Simulation summary

With rev-vdW-DF2//r2SCAN+rVV10, we obtain for the etch step *In + *OH + HF(g) + NH3(g) → *In-F + H2O(g) + NH3(g) (HF turning OH into H2O, with NH3 as the proton's relay, with its F going to In) on amorphous InGaZnO4 with a surface OH concentration of 6.9 × 10¹⁴ cm⁻² (lateral cell area of 1.16 nm²) (remark: not checked against measurements; a better way to the gas may need less; one patch of a glass that a learned potential made; other bonds change too; the surface is metastable, as it has a lower form) an energy change on desorption of both gaseous products of 1.40 eV.